formula	symmetry	case	functional	remark	result
wurtzite zinc telluride	P63mc	Bi(Zn) defect, on 1 of 18 sublattice sites	r2SCAN+rVV10	-	net magnetic moment of the simulation cell (spin only) 1 Bohr magnetons; highest spin moment of any atom 0.303 Bohr magnetons
Cu2InAlO4	Pmma	neutral Al vacancy, 32-atom cell	mBEEF	-	net magnetic moment of the simulation cell (spin only) 3 Bohr magnetons; highest spin moment of any atom 0.273 Bohr magnetons
Bi2Sb2S3Se3	-	neutral S(Bi) defect (3-fold site) in a sheet, 30 atoms per supercell	r2SCAN	-	net magnetic moment of the simulation cell (spin only) 1 Bohr magnetons; highest spin moment of any atom 0.243 Bohr magnetons
VTi2O6	P42/mnm	neutral Va(V) defect, 36 atoms per supercell	HSE06	doubtful	net magnetic moment of the simulation cell (spin only) 1 Bohr magnetons
Ti4SnTe8	R-3m	neutral C interstitial, 26-atom cell	HISS	doubtful	net magnetic moment of the simulation cell (spin only) 2 Bohr magnetons; highest spin moment of any atom 0.972 Bohr magnetons
SnZrBa2O6	P4/mmm	neutral v(Ba) defect, 30 atoms per supercell	PBEsol	doubtful	net magnetic moment of the simulation cell (spin only) 0.424 Bohr magnetons; highest spin moment of any atom 0.044 Bohr magnetons
scrutinyite (lead(IV) oxide)	-	Zn(Pb) defect, on 1 of 8 sublattice sites	PBEsol+U	-	net magnetic moment of the simulation cell (spin only) 2.031 Bohr magnetons; highest spin moment of any atom 0.434 Bohr magnetons
Li2ClBr	P-4m2	neutral Cl vacancy, 32-atom cell	MGGAC	-	net magnetic moment of the simulation cell (spin only) 1.005 Bohr magnetons; highest spin moment of any atom 0.006 Bohr magnetons